crystal  system  method  remark  ΔE_B(Zn 2p3/2) relative to the substrate line [eV]
amorphous InGaZnO4 with 6.9 OH per nm²  Zn atom (in HOZn; bonded to O, and to 3 O of the surface) of the adsorbed product of the step O-ZnEt* + H2O → O-Zn(OH)* + C2H6 (earlier: ZnEt2 binds at O-H and loses Et as C2H6), coverage 0.86 per nm²  PBEsol ΔSCF on r2SCAN+rVV10 geometries  its lab check passed, but had no case like this; one small patch, and a learned potential made the glass; the surface is metastable, as it has a lower form; the product may have lower forms  0.96
fluorinated wurtzite ZnO(0001), with 5.6 bridging F per nm²  surface Zn atom (bonded to 3 O and F; 1.3 Å below the surface's top heavy atom; one of 6 alike)  PBEsol ΔSCF on r2SCAN+rVV10 geometries  its lab check passed, but had no case like this; the slab has an unscreened polarization field; the slab's own field lowers the top's lines by roughly 0.2 eV against the substrate's  0.27